First-principles data

Q: What does r²SCAN+rVV10 give for the etch step (*Ge)2(*SiH)Ge• + CHF3(g) → (*Ge)2(*SiH)GeF + CHF2(g) (the dangling bond taking F from CHF3) on dimerized Si₀.₅Ge₀.₅(100)-(2×1) with all dimer atoms singly capped by hydrogen (1.22 nm² slab model) (remark: one random arrangement of the alloy)?
A: The Ge-F distance at the transition state (a bond that the reaction forms) is 2.04 Å, the F-C distance at the transition state (a bond that the reaction breaks) is 1.81 Å and the lower bound on the transition state's imaginary frequency is 590 cm-1.